crystal, symmetry, functional, density ρ [g/cm³], nearest-neighbor distance averaged over all atoms [Å], a-axis lattice constant [Å], lattice parameter c [Å], ⟨d⟩ from the Pd site to its 10 NNs [Å]
rhombohedral PdInAu₂Sn₂, R3m, DFT-r2SCAN, 10.47, 2.731, 4.508, 23.05, 3.006